Simulation summary

DFT (PBEsol) gives AlSc5N6 (C2/m) (remark: doubtful: the gap is so narrow that the bands may be crossed or inverted) a calculated direct gap E_g,dir of 0.323 eV.
r2SCAN meta-GGA predicts that pyrochlore Lu2Ti2O7 (Fd-3m) has a calculated direct gap E_g,dir of 3.082 eV.
GLLB-SC gives SiSn (I2_12_12_1) a calculated direct gap E_g,dir of 0.613 eV.
GW (G0W0@PBE) predicts that InScN2 (P3m1) ((0001) biaxial strain, ε = -1.5%) has a calculated direct gap E_g,dir of 2.193 eV.
GW (G0W0@PBE) predicts that ZnHgTe2 (P-4m2) has a calculated direct gap E_g,dir of 0.680 eV.
HSE06 hybrid DFT predicts that a 2D sheet of Sn3S2Se4 (biaxially strained in plane by +0.8%) has a calculated direct gap E_g,dir of 1.604 eV.
DFT-LDA predicts that LiBiV4O12 (P-1) (at 7.5 GPa) has a calculated direct gap E_g,dir of 1.267 eV.
DFT-LDA predicts that ScYB4N6 (Cm) has a calculated direct gap E_g,dir of 2.150 eV.